Calculated properties

Within PBEsol on HSE06 geometries, a complex of substitutional As and substitutional Be in cubic diamond (carbon) (charge 0, spin 1/2, about C3v symmetry, nucleus: C with 3 C at 1.52 Å and 1 As at 1.80 Å, 1.8 Å from the atom with the most spin, mean of 3 alike) is found to have an A<sub>iso</sub>(¹³C) of 7.62 MHz, a ¹³C anisotropic hyperfine parameter b (A∥ = a + 2b) of 2.84 MHz and an atomic spin population (Voronoi partitioning) of 0.022 electrons. Interstitial Ir in 4H-silicon carbide (4H polytype, charge +2, spin 1/2, about Cs symmetry, nucleus: C with 4 Si at 1.87 to 1.98 Å and 1 Ir at 2.36 Å, 2.36 Å from the atom with the most spin) was studied in PBEsol on HSE06 geometries (remark: this charge is never the stable one; sensitive to the k-mesh), where its A<sub>iso</sub>(¹³C) equals 28.0 MHz, its ¹³C anisotropic hyperfine parameter b (A∥ = a + 2b) equals 9.16 MHz and its atomic spin population (Voronoi partitioning) equals 0.104 electrons. Within PBEsol on HSE06 geometries, a complex of a C substitutional on O and a Mg substitutional on Hf in ordered Hf<sub>0.5</sub>Zr<sub>0.5</sub>O<sub>2</sub> (Pc) (polar orthorhombic phase, Hf and Zr in alternate (001) planes, charge +1, spin 1/2, on the O site with 2 Hf and 1 Zr at a mean 2.11 Å, about C1 symmetry, nucleus: C with 2 O at 1.38 to 1.41 Å, 1 Mg at 2.23 Å and 1 Hf at 2.26 Å, part of the defect and with the most spin) (remark: this charge is never the stable one) is found to have an A<sub>iso</sub>(¹³C) of 43.9 MHz, a ¹³C anisotropic hyperfine parameter b (A∥ = a + 2b) of 51.3 MHz and an atomic spin population (Voronoi partitioning) of 0.489 electrons.